Crystal	Symmetry	System	Theory	Remark	Surface energy [J/m²]	experiment
Sn(1 0 0)	#74	14.4 Å thick film	PET-MAD-S 1.6 (machine-learned potential)	-	0.39	Sn (phase not stated): mean surface energy = 0.68 J/m² (at melting point)
orthorhombic PtGe(1 0 0)	-	11.5 Å thick film	MACE-MPA-0 (machine-learned potential)	-	1.21	-
rhombohedral Bi(0001)	#166	15.5 Å thick film	PBEsol+D3(BJ)	doubtful: it includes the strain energy of another functional's geometry	0.55	Bi (phase not stated): mean surface energy = 0.55 J/m² (523 K, approximate value)
MoP	P-6m2	(11-20) surface, 9.7 Å film	optB88-vdW	doubtful: it includes the strain energy of another functional's geometry	2.56	-
rock-salt LiCl	Fm-3m	(110) surface, 9.0 Å film	GGA-PBE	doubtful: it includes the strain energy of another functional's geometry	0.31	-
ScCuTe2(11-20)	#156	8.5 Å thick film	GGA-PBE	-	0.36	-
MgO(1 1 0)	-	10.4 Å thick film	rigid-ion Morse (force field)	-	2.02	MgO (Fm-3m): mean surface energy = 1.2 J/m² (approximate experimental value)
NiAl(0 0 1)	#59	5.1 Å thick film	EAM (force field)	-	1.71	-
C54 TiGe2(0 0 1)	-	4.4 Å thick film	GGA-PBEsol	-	1.59	-
Zr5CN4(1 0 0)	#12	9.3 Å thick film	WC	doubtful: it includes the strain energy of another functional's geometry	3.00	-
marcasite-type NiSb2(0 1 0)	-	9.6 Å thick film	MACE-MPA-0 (machine-learned potential)	-	0.60	-
Na2TaNbO6(11-20)	#148	11.1 Å thick film	GGA-PBE	-	0.84	-